Rb2Se(111) with an YGa2(0001) overlayer | r2SCAN+rVV10 | smallest cross-interface atomic separation: 2.83 Å | interface dipole potential: 2.55 eV
amorphous Dy0.8Si0.2O1.6 on GaN | r2SCAN with hybrid band edges (remark: a learned potential made the glass; 4f levels left out) | hole barrier from the semiconductor into the insulator: 0.889 eV
KTa0.5Nb0.5O3/YLuO3 interface, pseudomorphic on NdScO3(001) | a dielectric-dependent hybrid with spin–orbit coupling (remark: this method failed a lab check: barrier for electrons) | electron barrier from the first layer into the second layer: 3.400 eV
Ru(Na) solid solution | DFT-r2SCAN | concentration derivative of the stacking fault energy: -52.553 mJ/m² per at.% | stacking fault energy of the pure metal: 702.062 mJ/m² | solute relaxation volume: 3.106 Å³